r²SCAN+rVV10 gives SiH3(NMe2) adsorbed on 4H-SiC(000-1), with one H on each top C atom (non-dissociative adsorption, θ = 1.02 nm⁻²) a shortest adsorbate-surface H···H contact (non-bonded) of 2.23 Å.